When a Hf_Pb center in galena (PbS) (No. 225) is calculated with DD-RSH-CAM, the distance from the Hf atom to its nearest neighbour, S (charge +2) is 2.57 Å and the displacement of the Hf atom from the lattice site (charge +2) is 0.00 Å.